Sc5InN6 (space group C2/m, No. 12) (biaxially strained by -0.8% in the (001) plane) was studied in PET-OMAD-S (machine-learned potential), where its strain energy per atom equals 1.931 meV per atom and its average in-plane stress (σ_xx + σ_yy)/2 (tensile > 0) equals -3.448 GPa.
Within PET-OMat-S (machine-learned potential), Hf2Zr2NbN5 (space group I4/mmm, No. 139) (ε_biax = +2% in the (110) plane, all other strains zero) is found to have a strain energy per atom of 17.54 meV per atom and an average in-plane stress (σ_xx + σ_yy)/2 (tensile > 0) of 11.20 GPa.
Within SevenNet-0 (machine-learned potential), In2GaAlSb4 (space group P3m1) (-3.6% biaxial strain in the (11-20) plane, other dimensions held) is found to have a strain energy per atom of 26.26 meV per atom and an average in-plane stress (σ_xx + σ_yy)/2 (tensile > 0) of -3.804 GPa.
Within PBEsol, MgInAlO4 (space group R3m, No. 160) (+1.5% uniaxial deformation along [0001], cell otherwise fixed) is found to have a strain energy per atom of 1.851 meV per atom and a uniaxial tensile stress (negative in compression) of 3.877 GPa.